DFT results

DD-PBE0 on HSE06 geometries run on C in Fd-3m, Be on C's site, charge +1, spin 3/2, about Td symmetry (remark: such values missed their lab check; not corrected for spin contamination; values under 150 MHz may be the supercell's) finished: ZFS parameter D (spin-spin only) = 0.00 MHz, magnitude of the transverse zero-field splitting from dipolar spin-spin coupling alone = 0.00 MHz
HSE06 run on 4H-SiC in P63mc, B on Si's site next to Mg on Si's site, 4H polytype, charge 0, spin 3/2, on the quasi-cubic site of Si and the quasi-cubic site of Si, about C1 symmetry (remark: such values missed their lab check; the ground state is unsure; not corrected for spin contamination; values under 150 MHz may be the supercell's; D's sign means little) finished: ZFS parameter D (spin-spin only) = -290 MHz, magnitude of the transverse zero-field splitting from dipolar spin-spin coupling alone = 83 MHz
DD-PBE0 on HSE06 geometries run on BN (boron nitride) in F-43m, no. 216, vacant N site neighboring a substitutional Si impurity at the B site, q = 0, S = 1, approx. C3v (remark: such values missed their lab check; not corrected for spin contamination) finished: ZFS parameter D (spin-spin only) = 2692 MHz, magnitude of the transverse zero-field splitting from dipolar spin-spin coupling alone = 0.00 MHz
HSE06 run on alpha-quartz GeO2 in P3121, N on O's site next to Y on Ge's site, charge 0, spin 1, about C1 symmetry (remark: such values missed their lab check; not corrected for spin contamination; values under 150 MHz may be the supercell's) finished: ZFS parameter D (spin-spin only) = 51606 MHz, magnitude of the transverse zero-field splitting from dipolar spin-spin coupling alone = 80 MHz